formula, space group, functional, modulus of rigidity [GPa], Young's modulus (Y) [GPa]
Na3Cu3O4, "C2/m, No. 12", r2SCAN+U, 35, 90
Nb4SiC3 MAX phase, -, r²SCAN, 136, 345